Crystal  Symmetry  Case  Theory  Density of states within about 0.4 eV of the Fermi level [states/eV per atom]
Ti2GeN  P63/mmc  Bi substituting for Ti, 25% Bi  WC  0.501
cubic W6PtAl  Pm-3  -  vdW-DF  0.517
tetragonal Zr2IrPt3Si4  P-4m2  neutral point defect Pt_{Ir}, 40-atom simulation cell  HSE06  0.177
tetragonal NiAu2  I4/mmm  point defect Ag_{Au}, sublattice concentration 1/18  r²SCAN+rVV10  1.139
Mo2GaC MAX phase  P63/mmc  F substituting for C, 1 in 8  r2SCAN  0.554
tetragonal CaCu6Si2  P4/mmm  -  HISS  0.214
CeNi2  Fd-3m  Pt substituting for Ni, 1 in 16  r2SCAN  2.078
PdW15  R-3m  far pair  LDA  0.596